| Formula | Symmetry | System | Theory | Calculated smallest valence-to-conduction band gap at the same k-point [eV] |
|---|---|---|---|---|
| MgPb₂SSe₂ | Imm2 | at the lattice parameters of Pb₂CdSSe₂ | HSE06 | 1.730 |
| Br₄Si | I4̄2m | - | LDA | 3.887 |
| Sc3In3GaN7 | R3m | +1% biaxial strain in the (0001) plane, other dimensions held | HSE03 | 1.848 |
| K₆O₂Se | P3̄1m | - | HSE06 | 1.935 |